clean (110) surface of molybdenum, surface Mo atom (bonded to 10 Mo, and to C and Al of the adsorbate; 0.2 Å above the adsorbate-free surface's top heavy atom) beside the adsorbed product of the step AlHMe2 → AlMe2* + H*, surface coverage 0.89 nm⁻² by PBEsol ΔSCF on r²SCAN+rVV10 geometries (remark: its lab check passed, but had no case like this; the product may have lower forms) → Mo 3d5/2 binding energy (referenced to the Fermi level, calibrated to one measured line) 227.89 eV, Mo 3d5/2 chemical shift referenced to the substrate's own Mo 3d5/2 line -0.01 eV